First-principles data

| compound | symmetry | system | theory | static dielectric constant ε0 |
|---|---|---|---|---|
| ordered Ba₀.₈Sr₀.₂O | I4/m | shear strain of +2.25% between the [110] and [001] directions | r2SCAN | 51.5 |
| Li₃F₂Cl | P3̄m1 | - | PBEsol | 17.5 |
| CaZr₂TeO₈ | Cmmm | - | PBEsol | 18.5 |
| MgB₂GeO₆ | R3̄ | - | PBEsol | 8.7 |
| NaLi3O2 | P-4m2 | - | PBEsol | 13.8 |
| B2 KH | - | under biaxial strain of +2.4% in the (001) plane, other dimensions fixed | r²SCAN+D4 | 10.7 |
| Ba2LuAuO6 | Fm-3m | - | PBEsol | 20.8 |
| CuScCl₄ | I4̄ | - | PBEsol+D3(BJ)-ATM | 5.9 |